β-Si3N4(0001) with 6.0 Cl and 6.0 NH per nm², surface N atom (bonded to H and 2 Si; 1.9 Å below the surface's top heavy atom; one of 9 alike)
functional: HSE06 ΔSCF on r2SCAN+rVV10 geometries
remark: its lab check passed, but had no case like this
N 1s binding energy (referenced to the vacuum level, calibrated to one measured line): 403.15 eV
nitrogen 1s core-electron binding energy shift (ΔCEBE) from the same level in the substrate: 0.43 eV

bare Ru(0001) surface, reaction Ru(EtCp)2 → C14H17Ru* + H* (by C-H scission; Ru(EtCp)2 = bis(ethylcyclopentadienyl)ruthenium) at a full inhibitor layer of 1-hexyne (bound by BuCCH → C6H9* + ½ H2; 6.3 per nm²), surface cell area 1.57 nm², p = 10 Pa
functional: transition-state theory on rev-vdW-DF2//r2SCAN+rVV10
remark: not checked against measurements; a surface atom is drawn up, over an unknown barrier; from a constrained structure, not a true saddle; the final products' energy is unknown; with estimated vibrations
base-10 logarithm of the per-site net rate in s⁻¹ at 150 °C, assuming no competing reactions: -59.7
base-10 logarithm of the per-site net rate in s⁻¹ at 250 °C, assuming no competing reactions: -48.6
base-10 logarithm of the per-site net rate in s⁻¹ at 350 °C, assuming no competing reactions: -41.0

rutile-phase TiO2 containing 1 Al in place of Ti and 1 F in place of O per 8 formula units, most energetically favorable configuration examined, (110) film epitaxially constrained to the SnO2 lattice, symmetry P1
functional: DD-PBE0 on r2SCAN+rVV10 geometries
remark: not checked against measurements
calculated band gap Eg: 3.85 eV

SiClF on Si-terminated RhSi(011) in the MnP structure, indexed with b < a < c
functional: rev-vdW-DF2
net atoms-in-molecules (AIM) charge of the adsorbate: 0.35 e
adsorption-induced work function change at a coverage of one adsorbate per 1.58 nm²: 0.18 eV
largest harmonic frequency of the adsorbed species: 821 1/cm

amorphous mixed oxide of indium, gallium and zinc in the atomic proportions 2:1:3, O atom (bonded to 1 In, 1 Ga and 1 Zn; to 1 In, 2 Ga and 1 Zn without the defect; 3.52 Å from the defect) at interstitial H (charge -1; as H on metal; nearest metals Ga at 1.7 Å, Zn at 2.0 Å, Zn at 2.4 Å, Zn at 2.8 Å and Zn at 3.2 Å)
functional: LAK on r2SCAN geometries
remark: such values missed their lab check; a learned potential made the glass; usually not the lowest form at this charge
¹⁷O NMR quadrupolar coupling parameter C_Q: 3.31 MHz

product complex of the gas-phase ligand exchange Rh(acac)(cod) + Zn(C2H5)2 → Rh(C2H5)(cod) + Zn(C2H5)(acac), singlet; acac: acetylacetonate, cod: 1,5-cyclooctadiene
functional: ωB97X-D3(BJ)
Rh-O bond length (bond that breaks during the reaction): 3.80 Å
Mayer bond index of the Rh-O bond that the reaction cleaves: 0.03
Zn-C bond length (bond that breaks during the reaction): 2.90 Å
Mayer bond index of the Zn-C bond that the reaction cleaves: 0.14
d(Rh–C) for the bond formed by the reaction: 2.07 Å
MBO(Rh–C) for the bond formed during the reaction: 0.85

InGaZnO4 in a low-density amorphous state at 5.24 g/cm³, In atom (bonded to 4 O; 3.59 Å from the defect) at an O vacancy holding one H (charge -1; as H on metal; the missing O was bonded to 2 In, 1 Ga and 1 Zn; nearest metals Zn at 1.8 Å, Ga at 1.9 Å, In at 2.0 Å, In at 2.6 Å and In at 3.8 Å)
functional: HSE06 on r2SCAN geometries
remark: such values missed their lab check, which had only other elements; a learned potential made the glass; it may ionize in a larger cell; metals trap two of the electrons, and in HSE06 such forms are almost never as stable as charge +1
quadrupole coupling constant C_Q of ¹¹⁵In: 293 MHz

amorphous ternary oxide containing gallium and zinc in a mole ratio of 1 to 2, Ga atom (neighbours O at 1.83, 1.83, 1.84 and 1.88 Å; nearest metal Zn at 3.06 Å; 2.4 Å from the defect) at interstitial H (charge +1; as a hydroxyl; nearest metals Ga at 2.4 Å, Zn at 2.5 Å, Zn at 2.5 Å, Zn at 2.6 Å and Zn at 2.8 Å)
functional: r²SCAN
remark: such values missed their lab check; a learned potential made the glass; includes a lasting rearrangement of the glass
nuclear quadrupole coupling constant C_Q of ⁷¹Ga: 11.4 MHz
asymmetry parameter of the nuclear quadrupole interaction: 0.13

second intermediate in the aqueous oxidation of the Si-Si bond of SiH2(OH)-SiH2CH3 (a cluster model of carbon-doped silicon) by peracetic acid, 3 further explicit waters, etchant at 1 mol/L, multistep oxidation; at this point: adduct
functional: ωB97M-V/SMD//B3LYP-D4
Wiberg bond order (WBO) of the silicon–silicon bond to the leaving group: 0.96
central Si atomic charge (IAO): 0.78 e
partial charge on the leaving silicon from intrinsic atomic orbital analysis: 0.59 e

a free-standing (111) film of 3 cation layers cut from polar orthorhombic (Pca21) Hf0.5Zr0.5O2, polar axis c, Hf and Zr in alternate planes, in-plane lattice relaxed, with areas as cut, bare
functional: r2SCAN+rVV10
remark: not checked against measurements
average nearest-neighbour bond length in cation plane 1 starting from the polarisation's positive face: 2.107 Å
average nearest-neighbour bond length in cation plane 2 starting from the polarisation's positive face: 2.116 Å
average nearest-neighbour bond length in cation plane 3 starting from the polarisation's positive face: 2.103 Å

zeta-niobium pentoxide, scandium replacing niobium
functional: HSE
remark: less sure for a partly filled d or f shell; a charge may not be stable; the host's gap is unsure
acceptor ionization energy (0/-): 1.17 eV
trap depth Ec − Et (0/-): 3.00 eV
trap level Et − Ev (-/2-): 1.19 eV
trap depth Ec − Et (-/2-): 2.99 eV

diamond cubic silicon in Fd-3m, boron–manganese defect pair (B_Si–Mn_i), charge +1, spin 5/2, about C3v symmetry, nucleus: Si with 4 Si at 2.36 to 2.42 Å and 1 Mn at 2.82 Å, 2.82 Å from the atom with the most spin, mean of 3 alike
functional: PBEsol on HSE06 geometries
remark: the isotropic part lacks core polarization
Fermi-contact hyperfine coupling a for silicon-29: -4.16 MHz
anisotropic ²⁹Si hyperfine constant b (A∥ = a + 2b): -1.07 MHz

surface of dried amorphous SiO2, with exposed Si atoms under strain and 1.4 free OH per square nanometre, C atom (in C9H17N2Zr; bonded to 3 H and N; one of 4 alike) of reacted ZrCp(NMe2)3 (split into C9H17N2Zr (on O) and C2H6N (on Si)), adsorbed at an areal density of 0.69/nm²
functional: HSE06 ΔSCF on r2SCAN+rVV10 geometries
remark: its lab check passed, but had no case like this; one small patch, and a learned potential made the glass; the surface is metastable, as it has a lower form; other products may be lower
C 1s BE (vs. E_vac of the adsorbate-free surface, one-point calibration to experiment): 290.80 eV

gas-phase dissociative ionization e⁻ + BMe(NH2) → BMe⁺ + NH2 + 2 e⁻
functional: B2GP-PLYP-D3(BJ)//ωB97X-D3(BJ)
remark: not checked against measurements
thermochemical threshold at 0 K: 13.25 eV

V_O with added Cl near the a-SiO2/a-InGaZnO4 interface, z = 0.8 Å into amorphous InGaZnO4, with z = 0 at interface 1
functional: HSE
remark: one site in one model
total spin magnetization in charge state +3: 0.00 μ_B
length of the shortest bond formed by the Cl atom, with Si, charge state +3: 2.159 Å
intrinsic atomic orbital charge, Cl atom, q = +3: -0.20 e

germanium in Fd-3m, substitutional C on the Ge site at the (111) intrinsic stacking fault, charge state 0
functional: r2SCAN (VASP)
Bader charge on C at the site closest to the fault plane: -1.2 e
minimum C–Ge separation for the site nearest the fault plane: 2.105 Å
off-center displacement of C at the site closest to the fault plane: 0.02 Å
Bader charge of C far from the fault: -1.1 e
minimum C–Ge distance far from the fault plane: 2.112 Å
distance of the C atom from its ideal site in the bulk-like region far from the fault: 0.00 Å